DFT results

compound	space group	system	method	remark	result
VN (vanadium nitride)	P-6m2	sodium diffusing interstitially	r2SCAN	a structure wasn't relaxed in its final electronic state	Bader charge of Na (at the transition state) 0.67 e; magnetic moment of Na (at the transition state) 0 μB; relaxation volume (at the transition state) 15.0 Å³; shortest Na-N distance (at the transition state) 1.83 Å; shortest Na-V distance (at the transition state) 2.19 Å
B4 zinc oxide	-	indium substituting for zinc adjacent to sodium substituting for zinc (InZn–NaZn), charge 0, atom: Na with 4 O at 2.15 to 2.21 Å, part of the defect	r2SCAN	-	Bader charge of Na (ground state) 0.84 e
WN (tungsten mononitride)	Pm-3m	sodium in an interstitial position (Na_i)	r2SCAN	-	Bader charge of Na 0.80 e; magnetic moment of Na 0 μB; relaxation volume 5.5 Å³; shortest Na-N distance 2.12 Å
RhAl (rhodium aluminide)	Pm-3m	sodium diffusing by the vacancy mechanism, substitutional on the Al site, paired with V_Al	r2SCAN	-	Bader charge of Na (in the lowest state) 0.75 e; magnetic moment of Na (in the lowest state) 0 μB; relaxation volume (in the lowest state) -3.3 Å³; shortest Na-Rh distance (in the lowest state) 2.66 Å; shortest Na-Al distance (in the lowest state) 2.95 Å
Na-for-Ti substitution in amorphous TiB2	-	averaged over sites	r2SCAN	a learned potential made the glass	Bader charge of Na 0.77 e; Bader volume of Na 6.6 Å³; magnetic moment of Na 0 μB; distance from Na to its nearest atom 2.35 Å